First-principles data

PBEsol on r²SCAN geometries predicts that an extra Cr atom in hydrogenated amorphous silicon nitride (SiN:H) with 20% H (Fermi level at mid-gap) (remark: not checked against measurements; the glass is a bond-switching model; no lower charge was tried; the guest binds to a flaw of the glass in some cells) has a lowest-energy charge state of 0.00 e.

GGA-PBEsol gives a 4-atom W cluster on monolayer WS2 (lowest form found, unreacted with the surface) (remark: the same calculation in r2SCAN+rVV10 missed its lab check; the intact adatom is only metastable; rests on an intact structure that is metastable against reacting with the surface) an average adatom–adatom binding energy per atom of the cluster, isolated-adatom reference (positive = attractive) of 3.52 eV and an energy required to detach a single atom from the cluster onto the bare surface as an isolated adatom of 5.73 eV.

ωB97X-D3(BJ) predicts that the gas-phase protolysis Mo(N(CH3)2)4 + (CH3)3CNH2 → Mo((CH3)3CNH)(N(CH3)2)3 + HN(CH3)2 has an activation entropy at 298 K and 1 bar relative to the separated reactants on the singlet surface of -196.0 J/(mol K) and a ΔE_ZPE (singlet TS minus separated reactants) of -0.7 kJ/mol.

r²SCAN+rVV10 predicts that an unsupported 8-cation-layer Hf0.5Zr0.5O2 (110) slab cleaved from the monoclinic P21/c phase (3 NH3 adsorbed on each side of the slab per 38 Å² cell, alternating Hf and Zr cation planes) (remark: not checked against measurements; some molecules are loosely bound and turn easily; sensitive to the arrangement of H) has an average bond length of NH2 bonded to 2 cations on the surface with the lower vacuum level of 2.29 angstrom, an atoms-in-molecules (AIM) charge averaged over NH2 species bonded to 2 cations on the face with the lower-lying vacuum level of -0.62 e, a mean Bader charge of NH3 bound to no cations (at the face with the lower vacuum level) of 0.01 e, a mean bond distance of NH3 attached to 1 cation on the side with the lower vacuum level of 2.36 angstrom, a mean q_Bader of NH3 bound to 1 cation (face with lower E_vac) of 0.05 e and a ⟨dM–O⟩ for μ_3-O at the lower-E_vac surface of 2.11 angstrom.

r²SCAN+rVV10 on rescaled r²SCAN geometries gives the bound vacancy–sulfur pair in Ta (#136) (most stable inequivalent Ta site, S coordinated by 8 Ta, vacancy formation included, S from H2S releasing H2) (remark: not checked against measurements) a solution energy without ZPE correction of -0.58 eV and a heat of solution with the ZPE correction calculated in r2SCAN of -0.67 eV.

GGA-PBEsol predicts that Mo randomly substituted for W in W (#229) (c = 6.0/100 per lattice site) has a typical nearest-neighbor distance d(Mo–Mo) of 3.22 angstrom, a typical nearest-neighbor distance from Mo to W of 2.72 angstrom and a typical nearest-neighbor distance d(W–W) of 2.72 angstrom.

r²SCAN+rVV10 predicts that a 4-atom Sn cluster on Ag(111) (unreacted with the surface) (remark: this method missed its lab check) has an energy change on going from the flat-lying to the heaped or upright form of 0.67 eV.

HSE06 hybrid DFT gives a Si monovacancy near the interface between Si2N2O and Si(001) (in Si, d = 3.5 Å from interface 1, site CN = 4 (Si), EF − EV(Si) = 0, referenced to Si) (remark: one site in one model; not checked against measurements) an E_form(q = -2) of 6.15 eV and an E_form(q = -3) of 7.68 eV.

r2SCAN meta-GGA gives a Zn atom (bonded to 4 O; 3.82 Å from the defect) at an O vacancy (charge 0; the missing O was bonded to 1 In and 3 Zn; nearest metals Zn at 1.8 Å, Zn at 1.9 Å, In at 2.2 Å, Zn at 2.8 Å and Zn at 3.4 Å) in amorphous In-Zn-O with In:Zn = 1:3 (remark: not checked against measurements; a learned potential made the glass; with the core hole its sign may differ) an initial-state Zn 1s core-level shift (CLS) from the mean Zn binding energy in the defect-free film of -0.25 eV and a Zn 1s BE shift (initial state only, same atom, defective minus pristine) of 0.05 eV.

LAK ΔSCF on r²SCAN geometries predicts that an In atom (with a share of the trapped electrons; neighbours O at 2.17, 2.30, 2.33 and 2.58 Å; nearest metal In at 3.02 Å; 1.56 Å from the defect) at an O vacancy holding one H (charge -1; as H on metal; the missing O was bonded to 2 In and 1 Ga; nearest metals In at 1.6 Å, In at 2.1 Å, Ga at 2.4 Å, Zn at 3.6 Å and In at 3.9 Å) in amorphous In-Ga-Zn-O (In:Ga:Zn = 10:1:1) (remark: not checked against measurements; a learned potential made the glass; it may ionize in a larger cell; metals trap two of the electrons, and in HSE06 such forms are almost never as stable as charge +1; without the cell's charged background, about 0.2 eV higher per unit of positive charge) has an In 3d core-level binding energy shift relative to the In average in the defect-free film of -0.13 eV.

PBEsol on HSE06 geometries predicts that Ti-site Hg (HgTi) in tetragonal SrTiO3 (charge -1, spin 1/2, about C1 symmetry, nucleus: Hg with 6 O at 2.09 to 2.26 Å, part of the defect and with the most spin) (remark: this charge is never the stable one; some of the distortion may be the host's own; the isotropic part lacks core polarization) has a Fermi contact hyperfine coupling of ¹⁹⁹Hg of -637 MHz and an anisotropic ¹⁹⁹Hg hyperfine constant b (A∥ = a + 2b) of -147 MHz.

LAK on r²SCAN geometries predicts that an O atom (bonded to 3 In and 1 Zn; 3.10 Å from the defect) at an O vacancy holding one H (charge +1; as H on metal; the missing O was bonded to 3 In; nearest metals In at 2.1 Å, In at 2.2 Å, In at 2.5 Å, Zn at 3.1 Å and Zn at 3.1 Å) in amorphous In-Zn-O with In:Zn = 2:1 (remark: such values missed their lab check; a learned potential made the glass) has a ¹⁷O NMR quadrupolar coupling parameter C_Q of 4.58 MHz.

PBE0-D3(BJ)//ωB97X-D3(BJ) predicts that the reactant complex of the gas-phase ligand exchange CoCp2 + Al(CH3)3 → Co(CH3)Cp + Al(CH3)2Cp (multiplicity = 2) (remark: not checked against measurements) has an enthalpy relative to the separated reactants at 298 K of -41.2 kJ/mol.

HISS + one-dimensional multiphonon theory with HSE06 coupling gives a N–vacancy defect pair (NO–VO) in sapphire (Al2O3) (net spin moment: 1 μB for charge +2, 0 μB for charge +1, metastable defect configuration for charge +1) (remark: depends on where the coupling is taken; such values missed their lab check badly, and real capture can be far faster) a direct multiphonon-emission cross section for valence-band hole capture at 300 K, q = +1 of 4e-19 cm².

DLPNO-CCSD(T)/CBS//B3LYP-D4 plus ωB97M-V/SMD solvation with no outer waters and a literature proton hydration energy gives the aqueous equilibrium [Bi(C2H8NO)(OH)(H2O)5]³⁺ ⇌ [Bi(C2H7NO)(OH)(H2O)3]²⁺ + 2 H2O + H⁺ (ligand, in any protonation state: ethanolamine) (remark: the same calculation in ωB97M-V/SMD missed its lab check; the method's mean absolute error on like measurements is 4.4 log units) a −log Ka at 25 °C of -5.0.

r²SCAN+rVV10 gives the reaction Al-O + H2 → Al-H + H-O of one molecule with one Al-O bond in Al3O3N in the amorphous state (at one 1.79 Å bond picked as typical, with the attacked Al bonded to 2 O and 2 N, and the leaving O to 3 Al at angles of 119° and 139° to the bond, with the molecule beside it, before it reacts) (remark: a learned potential made the glass) a partial charge of the attacked aluminum from Bader analysis of 2.44 e, a Bader charge on the leaving O atom of -1.67 e, an atoms-in-molecules (AIM) net charge of the molecule's attacking hydrogen of -0.09 e and a QTAIM charge of the transferred H atom of 0.03 e.

transition-state theory on r²SCAN+rVV10 predicts that the etch step (*Ge)GeH(OH)2 + HF(g) + H2O(g) → *GeH + GeHF(OH)2(g) + H2O(g) (HF breaking the last Ge-Ge back bond, with H2O as the proton's relay) on Ge(111), with one H on each top Ge atom (1.25 nm² cell) (remark: this method missed its lab check on barriers) has a log₁₀ of the surface reaction rate constant k (s⁻¹) from the adsorbed state at 25 °C of -15.6, a log₁₀ of the surface reaction rate constant k (s⁻¹) from the adsorbed state at 250 °C of -3.4 and a log₁₀ of the surface reaction rate constant k (s⁻¹) from the adsorbed state at 600 °C of 3.2.

r²SCAN+rVV10 gives hydroxyl-covered MgO(111) with a starting bridging OH coverage of 13.1 nm⁻², after HCl adsorption to 2.2 nm⁻² (surface unit cell of 0.92 nm²) a ⟨q_Bader⟩, added H, CN_Cl = 1 of 0.41 e and a mean H-Cl bond length for added hydrogen bonded to 1 Cl of 1.407 angstrom.

harmonic transition-state theory on r²SCAN+rVV10//rev-vdW-DF2 predicts that the bond-breaking step that turns adsorbed Hf(NH3)F4 into adsorbed Hf(NH2)F4 plus hydrogen adatom on Hf/N-terminated HfN(100) (remark: the same calculation in rev-vdW-DF2 missed its lab check on barriers) has a log10 of the forward rate constant in s⁻¹ at 200 °C of 1.9, a log10 of the forward rate constant in s⁻¹ at 300 °C of 3.6, a log10 of the forward rate constant in s⁻¹ at 400 °C of 4.8 and a log10 of the reverse rate constant in s⁻¹ at 300 °C, per site at unit coverages of -11.5.

GGA-PBEsol gives the band of the antisymmetric Ru-C stretch of C bonded to O and Ru (one mode per cell) at the reacting site after the step O-H* + RuCpEt(CO)2 → O-Ru(C5H5)(CO)2* + C2H6 on (101) surface of α-cristobalite SiO2 with 4.9 Q³ silanols/nm² (1.6 nm² supercell) (remark: not checked against measurements; the product may have lower forms) a per-cell infrared absorption intensity for light polarized normal to the surface of 0.4 km/mol.

HSE06 ΔSCF on r²SCAN+rVV10 geometries predicts that an N atom (bonded to 2 H and N, and to Ti of the surface) of intact adsorbed N2H4 on clean anatase TiO2(101) (adsorbed at an areal density of 0.86/nm²) (remark: not checked against measurements) has a N 1s CLS vs. the N site with 2 H and one N as bonded neighbors in gas-phase N2H4 of 0.29 eV.

PBE0-D3(BJ)/SMD//B3LYP-D4 gives the cleavage of the Zn–O bond of the Zn(OH)(H2O)2–OZn(OH)(H2O)2 cluster by HF in aqueous solution (model of In, Ga, Zn or Sn oxide, e.g. IGZO or ITO) (alternative path (not the lowest found) with the incoming ligand adding to the metal first, 3 extra explicit waters, 1 M etchant) (remark: this method missed its lab check; the metal has fewer neighbors than in many solids, so may react far more easily than its film; the metal may hold too few waters; ωB97M-V's barriers on metals are below measured ones; forms with a further bridge, which can be much lower, were left out) a Δ‡G at 25 °C (greatest increase from the reactants or any preceding local minimum) of 34.7 kJ/mol.

r²SCAN+rVV10//rev-vdW-DF2 gives adsorbed Al(iPr-amd)(C2H5) on NiAl(100) with Al termination (iPr-amd: N,N'-diisopropylacetamidinate) (remark: the same calculation in rev-vdW-DF2 missed its lab check) an E_f (vs. Al(s), CH4(g), NH3(g), H2(g)) of 5.46 eV.

r²SCAN+rVV10 predicts that t-phase ZrO2 (P42/nmc) doped with 3.12% V (cation-site basis) and 1.56% N (anion-site basis) (fully relaxed, single Zr31VO63N SQS) (remark: not checked against measurements) has an orientationally averaged ε∞ of 5.21.

r²SCAN-D4//ωB97X-D3(BJ) predicts that the gas-phase oxidative addition Pt(CH3)2(CO)2 + HBr → PtH(CH3)2Br(CO)2 (remark: the same calculation in ωB97M-V missed its lab check on activation energies) has a Δ‡H at 298 K (singlet PES, referenced to separated reactants) of 89.3 kJ/mol.

B2GP-PLYP-D3(BJ)//ωB97X-D3(BJ) predicts that the gas-phase dissociative ionization e⁻ + LaH(NMe2)2 → LaH(NMe2) + NMe2⁺ (rearranged) + 2 e⁻ (remark: not checked against measurements) has a thermochemical threshold at 0 K of 9.34 eV.

HISS + one-dimensional multiphonon theory with HSE06 coupling predicts that Hf-site W (WHf) in ferroelectric orthorhombic HfO2 (μ_tot(q = -1) = 3 μB, μ_tot(q = -2) = 2 μB) (remark: one charge is never the lowest (negative U); from an extrapolated curve; such values missed their lab check badly, and real capture can be far faster) has an electron-capture cross section of the -1 charge state at 300 K, direct multiphonon process of 2.6e-17 cm².

r2SCAN meta-GGA gives an In–F defect pair (In(Ga)–F(i)) in wurtzite GaN (#186) (charge -1, Cs symmetry, local vibrational mode: the 7th highest of 7 found about its light atoms, in a phonon gap) (remark: its lab check passed, but had no case like this; further local modes may be missing) a harmonic wavenumber of 374 cm^-1.

GGA-PBEsol gives SnO2 (#136) (rutile-type, [110] uniaxial tension, all other stress components relaxed) (remark: the same calculation in r2SCAN missed its lab check; in r2SCAN an instability sets in before the peak) an ideal tensile strength (first maximum of the true stress) of 24.2 GPa.

r2SCAN meta-GGA predicts that an O atom (bonded to 2 Ga and 1 Zn; 3.06 Å from the defect) at an O vacancy (charge +2; the missing O was bonded to 2 Ga and 1 Zn; nearest metals Zn at 2.2 Å, Ga at 2.7 Å, Ga at 3.3 Å, Ga at 3.5 Å and Zn at 3.5 Å) in amorphous Ga-Zn-O with Ga:Zn = 2:1 (remark: not checked against measurements; a learned potential made the glass; without the cell's charged background, about 0.2 eV higher per unit of positive charge; with the core hole its sign may differ) has an initial-state O 1s core-level shift (CLS) from the mean O binding energy in the defect-free film of 0.18 eV and an O 1s BE shift (initial state only, same atom, defective minus pristine) of 0.15 eV.

r²SCAN+rVV10 on rev-vdW-DF2 geometries gives an ordered monolayer of the phosphonic acid C11H25O3P (R-PO(OH)2 → RPO3H* + H*, R = undecyl, H* on a surface anion) on bare ZnO(10-10) in the wurtzite structure (1-molecule cell, 2.98 molecules/nm²) (remark: not checked against measurements) a monolayer formation energy per molecule from the uncoated substrate and the vapor (negative values favorable) of -4.24 eV.

optB88-vdW//rev-vdW-DF2 predicts that the reaction SiH3Cl* → SiH3* + Cl* on Si-terminated IrSi(011) (axes b < a < c) precovered with 4.4 PF3 per nm² (1.57 nm² surface supercell) (remark: the same calculation in rev-vdW-DF2 missed its lab check on clean surfaces' barriers; an adsorbed state may be short-lived; only an estimate, as no saddle converged) has an Ea,rev (from separately adsorbed products) of 1.13 eV.